DFT results

* C9H7N7 (Pc): r2SCAN+rVV10 elastic constant C44 24.6 GPa, elastic constant C55 7.2 GPa, elastic constant C66 5.6 GPa, elastic constant C15 -0.5 GPa, elastic constant C25 -4.4 GPa, elastic constant C35 -8.2 GPa
* monoclinic LiErO2: r2SCAN meta-GGA B/G 2.16, longitudinal sound velocity vL 5.26 km s⁻¹, transverse elastic wave velocity vt 2.82 km s⁻¹, mean acoustic wave velocity 3.15 km s⁻¹, TD 404 K, κ_min 1.1 W/mK
* Sr2Pd5Ge4 (Cmce): r2SCAN meta-GGA number of electrons in occupied 4d states per Pd atom 9.3, centroid of the occupied Pd 4d PDOS (EF = 0) -3.56 eV, number of electrons in occupied 4s states per Ge atom 1.5, centroid of the occupied Ge 4s PDOS (EF = 0) -8.99 eV, number of electrons in occupied 4p states per Ge atom 3.0, centroid of the occupied Ge 4p PDOS (EF = 0) -3.39 eV
* SrPdSnSb (Cmcm): r2SCAN+rVV10 number of electrons in occupied 4d states per Pd atom 9.4, centroid of the occupied Pd 4d PDOS (EF = 0) -3.51 eV, number of electrons in occupied 5s states per Sn atom 1.5, centroid of the occupied Sn 5s PDOS (EF = 0) -7.50 eV, number of electrons in occupied 5p states per Sn atom 2.9, centroid of the occupied Sn 5p PDOS (EF = 0) -2.90 eV
* Ca6GaSb2 (P-62m): r2SCAN+rVV10 (remark: metallic, and in good metals electrons carry most of the heat) B/G 1.84, longitudinal sound velocity vL 4.42 km s⁻¹, transverse elastic wave velocity vt 2.48 km s⁻¹, mean acoustic wave velocity 2.76 km s⁻¹, TD 263 K, κ_min 0.53 W/mK
* RbLiPuCl6 (P-31c): r2SCAN+U magnitude of the Pu spin magnetic moment with spin-orbit coupling 3.68 μB, total spin magnetization with SOC 3.86 μB per formula unit
* RhZn2Ge (P63/mmc): r2SCAN meta-GGA real part ε1 of the complex permittivity for 633 nm light 7.8, ε″(633 nm) 15
* Ni2RuZnN (P4/mmm): r2SCAN meta-GGA bare plasma frequency ωpl 3.99 eV, square root of the mean-square Fermi velocity 3.69 ×10⁵ m/s, ρ0λ product 12.6 ×10⁻¹⁶ Ω m², minimum plasma frequency 2.48 eV, highest plasma frequency ωp in any direction 5.96 eV, ρ × λ (best axis) 5.60 ×10⁻¹⁶ Ω m²